Computed values

Within r²SCAN, interstitial Zn in Fe2Co3 (I4/mmm) (remark: with one Co atom pushed out of its site) is found to have a voltage on addition of one Zn atom of -2.61 V and an effective volume of one added zinc atom of 20.4 Å^3.
Cu₃Ni₄HfV₁₆O₄₈ (C2, monoclinic) was studied in HSE06, where its average volume per atom equals 13.6 Å^3/atom.
Within r²SCAN, Gd₃Pd₂Tl₃ (P6̄2m, hexagonal) is found to have a G of 30 GPa and a modulus of elasticity of 80 GPa.
The (101̄1) surface plane of MgZn2-type ZrOs₂ was studied in r²SCAN, where its E_surf equals 2.74 J m-2.
The (100) surface plane of Ag₄CdGe₂S₇ (Cc, monoclinic) was studied in r2SCAN+rVV10, where its E_surf equals 0.50 J m-2.
TlCuHfS₃ (Cmcm, orthorhombic) was studied in r2SCAN+rVV10, where its density equals 7.18 g/cc, its energy above the convex hull of competing phases equals -74 meV/atom and its cohesive energy per atom equals 4.91 eV per atom.
Within r²SCAN, the (001) surface plane of Zn₇BeIn₈Al₈O₃₂ (Fmm2, orthorhombic) is found to have an E_surf of 1.31 J m-2.
Beᵢ in γ-Nb₄N₃ was studied in r²SCAN (remark: sensitive to the k-mesh), where its binding energy for single-Be insertion equals -1.16 eV.